wurtzite MnTe (pressure: 3 GPa) was studied in HSE06, where its magnetization M equals 2.50 Bohr magnetons per atom.

TeSe5 in C2 was studied in PBEsol, where its lattice parameter a equals 12.64 Å, its b-axis lattice constant equals 4.070 Å, its c-axis lattice parameter equals 7.111 Å, its crystal density equals 5.699 g cm⁻³, its average nearest-neighbour interatomic distance equals 2.487 Å and its lattice parameter β (conventional cell) equals 123.7 degrees.

TiSi3O8 in P2/m was studied in PBE, where its ⟨d_NN⟩ (Ti site, 6-fold coordination) equals 1.944 Å.

Mo3ReS5Se3 in P3m1 (uniaxial strain ∥ [11-20]: +2.4%, transverse dimensions constant) was studied in optB88-vdW, where its density of states N(E) averaged over approximately E_F ± 0.4 eV equals 0.316 states/eV per atom.

AgScNb2O7 in I-4m2 (pressure: 2.5 GPa) was studied in LDA, where its cell volume per atom equals 13.0 Å3/atom.

brownmillerite Sr2In2O5 in Ima2 (+0.8% uniaxial strain along [100]) was studied in PBEsol, where its strain energy equals 0.231 meV atom⁻¹ and its tension-positive uniaxial stress equals 0.821 GPa.

Na3LiZn2S4 in Imm2 (+2.4% uniaxial strain along [100]) was studied in LAK, where its computed VBM–CBM gap equals 2.42 eV.

Within HSE06, Al2PAs in P3m1 is found to have a computed minimum direct band gap of 2.616 eV.

Within PBE, Si2GeO6 in C2 (ε_biax = -1% in the (001) plane) (remark: doubtful) is found to have a hole effective mass m_h* harmonically averaged over directions of 3.572 m_0.

SrPbTi2O6 in P4/mmm (ε_biax = +2.4% in the (001) plane) was studied in PBE, where its lattice parameter a equals 4.045 Å, its c-axis lattice parameter equals 7.780 Å, its crystal density equals 6.346 g cm⁻³, its average nearest-neighbour interatomic distance equals 2.146 Å, its minimum first-shell distance around Ti equals 1.935 Å and its maximum first-shell bond length around titanium equals 2.023 Å.

Experiment gives PtS2 (P-3m1) a density of 7.85 g/cm³ (300 K). PtS2 in P63/mmc was studied in r2SCAN+D3(BJ), where its crystal density equals 7.862 g cm⁻³, its average nearest-neighbour interatomic distance equals 2.436 Å, its lattice parameter a equals 3.445 Å, its c-axis lattice parameter equals 10.65 Å and its shortest Pt nearest-neighbor distance equals 2.436 Å.

Within PBEsol, NaV2O5 in Pmmn is found to have a maximum first-shell bond length around vanadium of 1.974 Å.